Calculated properties

When a monolayer of GaSe atop a polar Al$_2$Se$_3$ monolayer isostructural with α-In$_2$Se$_3$ (1×1 on 1×1 cells, the polar layer strained to fit, as the polar layer's dipole switches from away from GaSe to toward it) is calculated with HSE06-D3(BJ) on r2SCAN+rVV10 geometries (remark: not checked against measurements), the ΔE/A is 1.05 meV/Å² and the change in the electrostatic potential jump across the slab (upper minus lower vacuum) is 3.868 V.